Simulation summary

Within r²SCAN, Mn on the Sc sublattice at the Σ3 (112)[1-10] symmetric tilt GB of Cu3Au-structured Al<sub>3</sub>Sc (most energetically favourable site, 1 impurity atom per 1.64 nm²) is found to have a distance from the Mn solute to the nearest Al atom of 2.66 Å, a Hirshfeld magnetic moment of the Mn solute of 3.17 μ_B and a Voronoi volume V<sub>V</sub> of solute Mn of 15.3 Å3.